DFT results

Crystal & Space group & Case & Functional & Result \\
\hline
cadmium orthosilicate & I4/mmm & same cell size and shape as Sr$_2$SiO$_4$ & DFT-PBEsol & lowest zone-centre optic mode frequency (negative when imaginary) -61.48 cm⁻¹ \\
As2 Pb1 S4 & R-3m & - & rVV10 & bulk modulus K 44 GPa \\